DFT results

* KCu$_2$I$_3$ (No. 63): HSE06 computed smallest direct band-gap energy E$_g$,dir 3.65 eV
* Ba$_2$TeClF$_2$ (No. 65): HSE06 computed smallest direct band-gap energy E$_g$,dir 2.39 eV
* CoMnS2 (R3m): r²SCAN computed smallest direct band-gap energy E$_g$,dir 1.21 eV
* AgPdF$_3$ (No. 140): HSE06 computed smallest direct band-gap energy E$_g$,dir 3.24 eV